{"formula": "NiTeO₄", "sg": "#30", "xc": "DFT-HSE06", "mean altermagnetic splitting in HSE06 [eV]": 0.037}
{"formula": "LiNbO3-type MnTiO₃", "xc": "DFT-HSE06", "mean altermagnetic splitting in HSE06 [eV]": 0.019}